First-principles data

Calculations on CuAlSi2As4 in I-4 (temperature: 300, mass of: Cu, mass: 27.0) with Boltzmann equation in the hybrid HSE06, with Cu's mass set to 27 yield a relative coherence contribution to the lattice thermal conductivity at 300 K (BTE, HSE06, mass of one element modified) of 0.15 %, a HSE06-BTE ratio of four-phonon to total scattering for heat-conducting modes at T = 300 K, with the mass of one atomic species altered of 11.6 %, a 50% heat accumulation mean free path Λ_50 at 300 K from the Boltzmann transport equation (HSE06, mass substitution on one element) of 589.4 nm, an a-axis lattice thermal conductivity at 300 K (BTE, HSE06, atomic mass of one element modified) of 51.98 W/m·K, a HSE06 phonon thermal conductivity in the b direction at 300 K from Boltzmann transport theory with one element's mass artificially altered of 51.98 W/m·K and a lattice thermal conductivity along the c axis at 300 K (BTE, HSE06) with the atomic mass of one element altered of 47.11 W/m·K.

With Boltzmann equation in the hybrid HSE06, with Zn's mass set to 9, we obtain for ZnB2O4 in I-4 (temperature: 300, mass of: Zn, mass: 9.0) a relative coherence contribution to the lattice thermal conductivity at 300 K (BTE, HSE06, mass of one element modified) of 0.30 %, a HSE06-BTE ratio of four-phonon to total scattering for heat-conducting modes at T = 300 K, with the mass of one atomic species altered of 2.9 %, a 50% heat accumulation mean free path Λ_50 at 300 K from the Boltzmann transport equation (HSE06, mass substitution on one element) of 108.1 nm, an a-axis lattice thermal conductivity at 300 K (BTE, HSE06, atomic mass of one element modified) of 63.04 W/m·K, a HSE06 phonon thermal conductivity in the b direction at 300 K from Boltzmann transport theory with one element's mass artificially altered of 63.04 W/m·K and a lattice thermal conductivity along the c axis at 300 K (BTE, HSE06) with the atomic mass of one element altered of 61.61 W/m·K.

Calculations on GeB2Te in I-42d (temperature: 300, mass of: B, mass: 28.0) with Boltzmann equation in the hybrid HSE06, with B's mass set to 28 yield a relative coherence contribution to the lattice thermal conductivity at 300 K (BTE, HSE06, mass of one element modified) of 0.40 %, a HSE06-BTE ratio of four-phonon to total scattering for heat-conducting modes at T = 300 K, with the mass of one atomic species altered of 2.7 %, a 50% heat accumulation mean free path Λ_50 at 300 K from the Boltzmann transport equation (HSE06, mass substitution on one element) of 337.7 nm, an a-axis lattice thermal conductivity at 300 K (BTE, HSE06, atomic mass of one element modified) of 68.24 W/m·K, a HSE06 phonon thermal conductivity in the b direction at 300 K from Boltzmann transport theory with one element's mass artificially altered of 68.24 W/m·K and a lattice thermal conductivity along the c axis at 300 K (BTE, HSE06) with the atomic mass of one element altered of 66.06 W/m·K.

With Boltzmann equation in the hybrid HSE06, with Ba's mass set to 207.2, we obtain for BaNb2O6 (barium metaniobate) in Pbcn (temperature: 300, mass of: Ba, mass: 207.2) a relative coherence contribution to the lattice thermal conductivity at 300 K (BTE, HSE06, mass of one element modified) of 22.97 %, a HSE06-BTE ratio of four-phonon to total scattering for heat-conducting modes at T = 300 K, with the mass of one atomic species altered of 12.2 %, a 50% heat accumulation mean free path Λ_50 at 300 K from the Boltzmann transport equation (HSE06, mass substitution on one element) of 10.5 nm, an a-axis lattice thermal conductivity at 300 K (BTE, HSE06, atomic mass of one element modified) of 1.75 W/m·K, a HSE06 phonon thermal conductivity in the b direction at 300 K from Boltzmann transport theory with one element's mass artificially altered of 1.27 W/m·K and a lattice thermal conductivity along the c axis at 300 K (BTE, HSE06) with the atomic mass of one element altered of 2.68 W/m·K.

Calculations on B2AsP in I-42d (temperature: 300, mass of: B, mass: 69.7) with Boltzmann equation in the hybrid HSE06, with B's mass set to 69.7 yield a relative coherence contribution to the lattice thermal conductivity at 300 K (BTE, HSE06, mass of one element modified) of 0.00 %, a HSE06-BTE ratio of four-phonon to total scattering for heat-conducting modes at T = 300 K, with the mass of one atomic species altered of 2.0 %, a 50% heat accumulation mean free path Λ_50 at 300 K from the Boltzmann transport equation (HSE06, mass substitution on one element) of 539.2 nm, an a-axis lattice thermal conductivity at 300 K (BTE, HSE06, atomic mass of one element modified) of 113.13 W/m·K, a HSE06 phonon thermal conductivity in the b direction at 300 K from Boltzmann transport theory with one element's mass artificially altered of 113.13 W/m·K and a lattice thermal conductivity along the c axis at 300 K (BTE, HSE06) with the atomic mass of one element altered of 114.89 W/m·K.

Calculations on RuSeS in P2_13 (temperature: 300, mass of: Ru, mass: 192.2) with Boltzmann equation in the hybrid HSE06, with Ru's mass set to 192.2 yield a relative coherence contribution to the lattice thermal conductivity at 300 K (BTE, HSE06, mass of one element modified) of 0.41 %, a HSE06-BTE ratio of four-phonon to total scattering for heat-conducting modes at T = 300 K, with the mass of one atomic species altered of 1.3 %, a 50% heat accumulation mean free path Λ_50 at 300 K from the Boltzmann transport equation (HSE06, mass substitution on one element) of 215.2 nm, an a-axis lattice thermal conductivity at 300 K (BTE, HSE06, atomic mass of one element modified) of 31.73 W/m·K, a HSE06 phonon thermal conductivity in the b direction at 300 K from Boltzmann transport theory with one element's mass artificially altered of 31.73 W/m·K and a lattice thermal conductivity along the c axis at 300 K (BTE, HSE06) with the atomic mass of one element altered of 31.73 W/m·K.

Calculations on spinel magnesium scandium sulfide (temperature: 300, mass of: Mg, mass: 112.4) with Boltzmann equation in the hybrid HSE06, with Mg's mass set to 112.4 yield a relative coherence contribution to the lattice thermal conductivity at 300 K (BTE, HSE06, mass of one element modified) of 4.22 %, a HSE06-BTE ratio of four-phonon to total scattering for heat-conducting modes at T = 300 K, with the mass of one atomic species altered of 5.3 %, a 50% heat accumulation mean free path Λ_50 at 300 K from the Boltzmann transport equation (HSE06, mass substitution on one element) of 144.5 nm, an a-axis lattice thermal conductivity at 300 K (BTE, HSE06, atomic mass of one element modified) of 9.08 W/m·K, a HSE06 phonon thermal conductivity in the b direction at 300 K from Boltzmann transport theory with one element's mass artificially altered of 9.08 W/m·K and a lattice thermal conductivity along the c axis at 300 K (BTE, HSE06) with the atomic mass of one element altered of 9.08 W/m·K.

Calculations on GaAsO4 in I41md (temperature: 300, mass of: As, mass: 121.8) with Boltzmann equation in the hybrid HSE06, with As's mass set to 121.8 yield a relative coherence contribution to the lattice thermal conductivity at 300 K (BTE, HSE06, mass of one element modified) of 4.04 %, a HSE06-BTE ratio of four-phonon to total scattering for heat-conducting modes at T = 300 K, with the mass of one atomic species altered of 7.6 %, a 50% heat accumulation mean free path Λ_50 at 300 K from the Boltzmann transport equation (HSE06, mass substitution on one element) of 24.5 nm, an a-axis lattice thermal conductivity at 300 K (BTE, HSE06, atomic mass of one element modified) of 10.44 W/m·K, a HSE06 phonon thermal conductivity in the b direction at 300 K from Boltzmann transport theory with one element's mass artificially altered of 10.44 W/m·K and a lattice thermal conductivity along the c axis at 300 K (BTE, HSE06) with the atomic mass of one element altered of 17.09 W/m·K.

With Boltzmann equation in the hybrid HSE06, with Si's mass set to 72.6, we obtain for BeSiO3 in Aem2 (temperature: 300, grain: 20, mass of: Si, mass: 72.6) a relative coherence contribution to the lattice thermal conductivity at 300 K (BTE, HSE06, mass of one element modified) of 0.76 %, a HSE06-BTE ratio of four-phonon to total scattering for heat-conducting modes at T = 300 K, with the mass of one atomic species altered of 6.1 %, a 50% heat accumulation mean free path Λ_50 at 300 K from the Boltzmann transport equation (HSE06, mass substitution on one element) of 128.4 nm, an a-axis lattice thermal conductivity at 300 K (BTE, HSE06, atomic mass of one element modified) of 28.22 W/m·K, a HSE06 phonon thermal conductivity in the b direction at 300 K from Boltzmann transport theory with one element's mass artificially altered of 32.53 W/m·K and a lattice thermal conductivity along the c axis at 300 K (BTE, HSE06) with the atomic mass of one element altered of 42.24 W/m·K.